Crystal	Symmetry	System	Method	Remark	Result
AlPd4Ca	No. 139	B at an interstitial site (B_{i})	r2SCAN	-	binding energy (BE) of one additional B atom 2.08 eV; relaxation volume of one B interstitial 6.2 Å3; ΔM_tot of the cell on adding one B atom 0.00 μ_B
Pd21Rh3Y8	No. 99	B at an interstitial site (B_{i})	r2SCAN	-	binding energy (BE) of one additional B atom 2.79 eV; relaxation volume of one B interstitial 6.4 Å3; ΔM_tot of the cell on adding one B atom 0.00 μ_B
AuPd5Ge	No. 123	B at an interstitial site (B_{i})	r2SCAN	in a cell of 14 atoms	binding energy (BE) of one additional B atom 0.26 eV; relaxation volume of one B interstitial 9.7 Å3
MgPt5Si	P4/mmm	interstitial B	r2SCAN	-	binding energy (BE) of one additional B atom 0.78 eV; relaxation volume of one B interstitial 10.7 Å3; ΔM_tot of the cell on adding one B atom 0.00 μ_B
Al10Pd39IrLa6Ca4	No. 25	B at an interstitial site (B_{i})	r2SCAN	-	binding energy (BE) of one additional B atom 2.15 eV; relaxation volume of one B interstitial 5.0 Å3
Al2Pd8CaNa	No. 129	B at an interstitial site (B_{i})	r2SCAN	-	binding energy (BE) of one additional B atom 2.29 eV; relaxation volume of one B interstitial 6.8 Å3; ΔM_tot of the cell on adding one B atom 0.00 μ_B
Pd13Rh2Y5	No. 123	B at an interstitial site (B_{i})	r2SCAN	-	binding energy (BE) of one additional B atom 3.15 eV; relaxation volume of one B interstitial 4.6 Å3; ΔM_tot of the cell on adding one B atom 2.95 μ_B